DFT results

With GGA-PBE, we obtain for a sheet of HgSbSe2S (remark: doubtful: it includes the strain energy of another functional's geometry) a mixing energy relative to isostructural HgSbS3 and HgSbSe3 sheets of 2.949 meV atom⁻¹.